First-principles data

r2SCAN predicts that orthorhombic Pd2In (Pnma) has a shear elastic modulus of 37 GPa and a Young's modulus (Y) of 103 GPa.